Calculated properties

DFT (r2SCAN) run on Ga1 Ru1 V1 (space group No. 107), substitutional tungsten impurity at the vanadium site, 1 in every 9 substituted finished: density of states N(E) averaged over approximately E_F ± 0.4 eV = 0.567 states/eV per atom
DFT (r2SCAN) run on Co2 Ga2 Sn1 (space group No. 164), substitutional silicon impurity at the gallium site, 16.7% Si-doped finished: density of states N(E) averaged over approximately E_F ± 0.4 eV = 0.618 states/eV per atom
r2SCAN+SOC run on Al1 Au3 Pd1 (space group No. 12), neutral gold interstitial, periodic cell with 30 atoms finished: density of states N(E) averaged over approximately E_F ± 0.4 eV = 0.293 states/eV per atom
SG4 run on Ni1 Si2 Ti1 V2 (space group No. 166), neutral titanium monovacancy, periodic cell with 24 atoms finished: density of states N(E) averaged over approximately E_F ± 0.4 eV = 1.216 states/eV per atom
hybrid DFT (HSE06) run on Ir1 Y8 Zn2 (space group No. 2), neutral iridium interstitial, periodic cell with 33 atoms finished: density of states N(E) averaged over approximately E_F ± 0.4 eV = 0.632 states/eV per atom
hybrid DFT (HSE06) run on Pd8Si2P (space group P-1), neutral C interstitial, 33-atom cell finished: density of states N(E) averaged over approximately E_F ± 0.4 eV = 0.240 states/eV per atom
hybrid DFT (HSE06) run on spinel MgTi2O4, substitutional manganese impurity at the titanium site, 6.25% Mn-doped finished: density of states N(E) averaged over approximately E_F ± 0.4 eV = 0.054 states/eV per atom, spin polarization ratio near the Fermi energy = 99.97 %, net spin magnetization integrated over the cell = 19 Bohr magnetons, maximum spin magnetic moment on a single atom = 4.406 Bohr magnetons
BEEF-vdW run on In1 Ir2 Mg1 (space group No. 123), neutral magnesium-on-iridium antisite defect, periodic cell with 32 atoms finished: density of states N(E) averaged over approximately E_F ± 0.4 eV = 0.301 states/eV per atom
DFT (LDA) run on Co1 Ru1 V6 (space group No. 200) finished: density of states N(E) averaged over approximately E_F ± 0.4 eV = 0.935 states/eV per atom
HSE12s run on Al3 Fe2 Ru1 (space group No. 123) finished: density of states N(E) averaged over approximately E_F ± 0.4 eV = 0.285 states/eV per atom, spin polarization ratio near the Fermi energy = -30.64 %, maximum spin magnetic moment on a single atom = 2.946 Bohr magnetons
DFT (PBEsol) run on BaIrSbF (space group P4/nmm) finished: density of states N(E) averaged over approximately E_F ± 0.4 eV = 0.407 states/eV per atom
rMGGAC run on Hf2ZrPt3Al3 (space group Amm2) (remark: doubtful: the cells may differ in a second way, such as a distortion that only some of them made, so their differences needn't come from the stated change) finished: density of states N(E) averaged over approximately E_F ± 0.4 eV = 0.551 states/eV per atom
DFT (LDA) run on As1 Cd1 Sb1 Sn1 (space group No. 160) finished: density of states N(E) averaged over approximately E_F ± 0.4 eV = 0.134 states/eV per atom
BEEF-vdW run on Co2 Ni1 Ti1 (space group No. 123), neutral cobalt monovacancy, periodic cell with 32 atoms finished: density of states N(E) averaged over approximately E_F ± 0.4 eV = 0.884 states/eV per atom, spin polarization ratio near the Fermi energy = -61.57 %, net spin magnetization integrated over the cell = 12.59 Bohr magnetons, maximum spin magnetic moment on a single atom = 1.103 Bohr magnetons
HISS run on Ge7 Si6 Sn3 (space group No. 8), substitutional gallium impurity at the germanium site (site 2 of 7), 1 in every 14 substituted finished: density of states N(E) averaged over approximately E_F ± 0.4 eV = 0.077 states/eV per atom
r2SCAN-L run on B2 IrAl (space group No. 221) (remark: doubtful: the average over energy may be far from the value at the Fermi level itself, and can even change the other way) finished: density of states N(E) averaged over approximately E_F ± 0.4 eV = 0.369 states/eV per atom
hybrid DFT (HSE06) run on Co3 Ga2 Ge1 (space group No. 65), substitutional aluminum impurity at the germanium site, 1 in every 4 substituted finished: density of states N(E) averaged over approximately E_F ± 0.4 eV = 0.297 states/eV per atom, spin polarization ratio near the Fermi energy = -15.44 %, net spin magnetization integrated over the cell = 9.59 Bohr magnetons, maximum spin magnetic moment on a single atom = 1.032 Bohr magnetons
DFT (LDA) run on Zr4CoCu3 (space group Pmm2) finished: density of states N(E) averaged over approximately E_F ± 0.4 eV = 1.011 states/eV per atom
r2SCAN+D3(BJ)+SOC run on Ca2 Cu1 O3 (space group No. 71), substitutional bismuth impurity at the copper site, 20% Bi-doped finished: density of states N(E) averaged over approximately E_F ± 0.4 eV = 0.157 states/eV per atom
DFT (LDA) run on Al2 C2 Ta1 Ti3 (space group No. 156), substitutional boron impurity at the carbon site (next to 6 Ti), 25% B-doped finished: density of states N(E) averaged over approximately E_F ± 0.4 eV = 0.484 states/eV per atom
rev-vdW-DF2 run on TaPt2SeS4Te (space group Cm) finished: density of states N(E) averaged over approximately E_F ± 0.4 eV = 0.297 states/eV per atom, mixing energy relative to TaPt2Se5Te and TaPt2S5Te in the Cm structure = -17.21 meV/atom
hybrid DFT (HSE06) run on Y2Cu2Te (space group P-6m2), Mn substituting for Cu (site 2 of 2), 25% Mn finished: density of states N(E) averaged over approximately E_F ± 0.4 eV = 0.443 states/eV per atom, spin polarization ratio near the Fermi energy = -7.58 %, maximum spin magnetic moment on a single atom = 4.182 Bohr magnetons
DFT (r2SCAN) run on Bi1 In1 Ti6 (space group No. 200), neutral helium interstitial defect, periodic cell with 32 atoms finished: density of states N(E) averaged over approximately E_F ± 0.4 eV = 1.357 states/eV per atom
DFT (PBEsol) run on r-TiAl2, substitutional vanadium impurity at the titanium site, 1 in every 8 substituted finished: density of states N(E) averaged over approximately E_F ± 0.4 eV = 0.502 states/eV per atom